Computed values

rev-vdW-DF2 run on atomic H adsorbed on Mo(321) precovered with 2.4 acac per nm², 1.67 nm² cell, acac: acetylacetonate finished: shortest bond from adsorbate H to surface Mo = 1.86 Å